wurtzite-phase AlN in which arsenic occupies 8.33% of the anion positions, Al48N44As4 supercell, cell shape and volume relaxed to zero stress / r2SCAN+rVV10 / theoretical density: 3.445 g/cm3 / effective polar phonon frequency (⊥ c): 634 1/cm / effective polar phonon frequency for E ∥ c: 560 1/cm
Al,Ce-codoped polar orthorhombic (Pca2_1) ZrO2 with Al on 6.25% and Ce on 3.12% of the cation sites and compensating vacancies on 1.56% of the O sites, unstressed, disorder represented by a single Zr29Al2CeO63 quasirandom cell / r2SCAN+rVV10 / theoretical density: 5.919 g/cm3 / effective frequency of the polar lattice vibrations: 289 1/cm
Sc- and V-codoped o-ZrO2 (Pca2₁), Sc at 3.12% and V at 3.12% of the cation sublattice, unstressed, disorder represented by a single Zr30ScVO64 quasirandom cell / r2SCAN+rVV10 / theoretical density: 5.910 g/cm3 / effective frequency of the polar lattice vibrations: 292 1/cm
(Lu, Nb) co-doped monoclinic ZrO2 (P21/c) with 6.25% Lu and 6.25% Nb on the cation sites, unstressed, disorder represented by a single Zr28Lu2Nb2O64 quasirandom cell / r2SCAN+rVV10 / theoretical density: 6.103 g/cm3 / effective frequency of the polar lattice vibrations: 342 1/cm